DFT results

HSE predicts that interstitial H near the interface of Si3N4 on the polar faces of GaN (2.7 Å into the amorphous Si3N4 from interface 1, the Ga face, (0001), of GaN against Si3N4, bonded to 1 N at charge +2, bonded to 1 Si at charge -1) (remark: one site in one model; the H stays a proton, with its electrons on the stack's own atoms; this method missed its lab check) has an isotropic Si-29 hyperfine coupling of the atom with the most spin (charge state 0) of -973.9 MHz.
HSE gives a near-interface B–H complex (B on the Si site) in Si<sub>3</sub>N<sub>4</sub>/Si(001) (depth in Si = 9.3 Å, relative to interface 1) (remark: one site in one model; this method missed its lab check) an isotropic Si-29 hyperfine coupling of the atom with the most spin (charge state -1) of -168.1 MHz.
HSE gives a near-interface V_O–F complex for SiO<sub>2</sub> on Si<sub>0.75</sub>Ge<sub>0.25</sub>(001) pseudomorphically strained to Si (at a depth of 0.4 Å in amorphous SiO<sub>2</sub> from interface 1) (remark: one site in one model; its depth differs with its charge; this method missed its lab check) an isotropic Si-29 hyperfine coupling of the atom with the most spin (charge state 0) of -481.1 MHz.
HSE predicts that interstitial O near the Si(001)/HfO<sub>2</sub> interface (d = 0.9 Å into Si, interface 2, lower Si (001)/HfO<sub>2</sub>, q = 0: bonded to 2 Si, q = -2: bonded to 2 Si) (remark: one site in one model; its rebonding leaves an atom further out short of a bond; this method missed its lab check) has an isotropic Si-29 hyperfine coupling of the atom with the most spin (charge state -1) of -254.6 MHz.
HSE predicts that a Ga dangling bond (backed by two As and one O) with Si in place of the Ga near the interface of Al2O3 on Ga-terminated GaAs(001) (interface 2: GaAs(001)/Al<sub>2</sub>O<sub>3</sub>, lower GaAs face, cation termination, 0.5 Å into GaAs) (remark: one site in one model; this method missed its lab check) has an isotropic Si-29 hyperfine coupling of the atom with the most spin (charge state +1) of -588.0 MHz.
HSE gives interstitial O near the interface of SiO2 on Si0.5Ge0.5(001) strained to Si (0.1 Å into the Si0.5Ge0.5 from interface 1, bonded to 2 Si at charge 0, bonded to 2 Si at charge -2) (remark: one site in one model; its rebonding leaves an atom further out short of a bond; this method missed its lab check) an isotropic Si-29 hyperfine coupling of the atom with the most spin (charge state -1) of -300.8 MHz.
HSE06+D3(BJ) gives V_O near the a-SiO<sub>2</sub>/1L-MoS<sub>2</sub> interface (3.2 Å deep in the a-SiO<sub>2</sub> layer measured from interface 2, bonded to 2 Si) (remark: one site in one model; this method missed its lab check) an isotropic Si-29 hyperfine coupling of the atom with the most spin (charge state +1) of -339.1 MHz.
HSE predicts that a C vacancy with added 2 H near the interface of nitrided SiO2 on the polar faces of 4H-SiC (3.8 Å into 4H-SiC from interface 1, Si face (0001) of 4H-SiC against nitrided SiO<sub>2</sub>) (remark: one site in one model; this method missed its lab check) has an isotropic Si-29 hyperfine coupling of the atom with the most spin (charge state -1) of -355.4 MHz.
HSE predicts that an O vacancy with added F near the SiO<sub>2</sub>/Si(001) interface (model 3) (at a depth of 0.4 Å in amorphous SiO<sub>2</sub> from interface 1) (remark: one site in one model; the passivant doesn't stay bonded at the defect; its rebonding leaves an atom further out short of a bond; its depth differs with its charge; this method missed its lab check) has an isotropic Si-29 hyperfine coupling of the atom with the most spin (charge state 0) of -255.1 MHz.
HSE gives a near-interface V_Ge at SiO<sub>2</sub>/relaxed Si<sub>0.25</sub>Ge<sub>0.75</sub>(001) (z = 6.1 Å into Si<sub>0.25</sub>Ge<sub>0.75</sub>, with z = 0 at interface 2, site surrounded by 3 Ge and 1 Si nearest neighbours) (remark: one site in one model; this method missed its lab check) an isotropic Si-29 hyperfine coupling of the atom with the most spin (charge state +1) of -303.3 MHz.
HSE predicts that a single O vacancy in the near-interface region of an amorphous SiO<sub>2</sub>/(010)-oriented β-Ga<sub>2</sub>O<sub>3</sub> structure (4.3 Å deep in the a-SiO<sub>2</sub> layer measured from interface 1, bonded to 2 Si) (remark: one site in one model; this method missed its lab check) has an isotropic Si-29 hyperfine coupling of the atom with the most spin (charge state +1) of -267.3 MHz.
HSE gives an O vacancy in the interfacial region of orthorhombic HfO<sub>2</sub>(100) on amorphous SiO<sub>2</sub> (4.4 Å deep in the a-SiO<sub>2</sub> layer measured from interface 1, bonded to 2 Si) (remark: one site in one model; this method missed its lab check) an isotropic Si-29 hyperfine coupling of the atom with the most spin (charge state +1) of -1063.1 MHz.